Simulation summary

[SCAN+rVV10] NiRe2O8 (P-3m1): directionally averaged hole effective mass (harmonic mean) = 3.337 m0, max. atomic spin moment m_s = 1.702 Bohr magnetons
[HSE06] GaAl3N2As2 (P3m1): near-Fermi-level density of states (DOS, window half-width ≈ 0.2 eV) = 0.057 states/eV per atom
[vdW-DF3-opt2] Mg2STe (P3m1): mean atomic volume = 27.9 A^3/atom
[RPA@r2SCAN] Heusler MgNi2In (Fm-3m): formation energy per atom = -0.21 eV atom⁻¹
[SOGGA] Ga4NAs3 (Pmm2): mean atomic volume = 19.1 A^3/atom
[LDA] HfZrTa2Ge2 (I4mm): calculated band gap = 0.00 eV
[PBEsol] LiCuGa2Se4 (I-42m): calculated minimum direct band gap = 0.514 eV
[HISS] MgSc3Co2 (P4/mmm): total magnetic moment per atom = 0.18 μ_B/atom
[PBEsol] ScCo4Au (F-43m): total magnetic moment per atom = 0.92 μ_B/atom
[r2SCAN] MgZn4S4Se (R3m), +1% biaxial strain in the (0001) plane: mean atomic volume = 21.1 A^3/atom
[PET-MAD-S 1.6 (machine-learned potential)] MgCd4ZnSe6 (P3m1): mean atomic volume = 27.4 A^3/atom
[AK13] SrCd2O3 (Immm), on the lattice of SrZn2O3: average ε_∞ = 4.294, long-wavelength refractive index n_∞ averaged over polarisation directions = 2.072